Computed values

transition-state theory on optB88-vdW//r2SCAN+rVV10 (no better than guessing on published processes) predicts that the initial uptake of MoO2Cl2 after the inhibitor trichloro(propyl)silane (100 Pa; a full layer wherever it stays) on bare Mo(110) versus amorphous Si3N4 with 4.3 NH2 and 4.3 NH per nm² (precursor at 10 Pa) (remark: r2SCAN+rVV10 missed its lab check on sticking probabilities; first steps on ideal surfaces, not a film's selectivity; one patch of a glass that a learned potential made; the limits are for a further step that takes 1 s or no time; the slab has a lower form; this approach missed its lab check on selectivity; uptake on Mo(110) may be too high; uptake on Si3N4 is rough) has a lower limit of log10 of the uptake rate on Mo(110) over that on Si3N4 (250 °C) of 3.2, a lower limit of log10 of the uptake rate on Mo(110) over that on Si3N4 (400 °C) of -0.7, a upper limit of log10 of the uptake rate on Mo(110) over that on Si3N4 (250 °C) of 9.1 and a upper limit of log10 of the uptake rate on Mo(110) over that on Si3N4 (400 °C) of 8.0.